{"formula": "2H-SnS2", "sg": "P-3m1", "experiment": "band gap = 2.22 eV (hexagonal, 300 K)", "xc": "HSE06", "calculated band gap [eV]": 2.09}
{"formula": "Cu4Zn4AsP3", "sg": "P-43m", "case": "+1.5% biaxial strain in the (001) plane", "xc": "PET-OMAD-S (machine-learned potential)", "energy relative to the unstrained cell [meV/atom]": 1.290, "mean in-plane stress, positive in tension [GPa]": 0.919}